{"formula": "calcium tin lead telluride CaSnPbTe₃", "sg": "Imm2", "xc": "DFT (LDA)", "energy of mixing from CaPb2Te3 and CaSn2Te3 in the Immm structure [meV/atom]": 0.497}
{"formula": "Ca2Sn3PbTe6", "sg": "C2", "xc": "DFT (r2SCAN)", "energy of mixing from CaPb2Te3 and CaSn2Te3 in the Immm structure [meV/atom]": 1.271}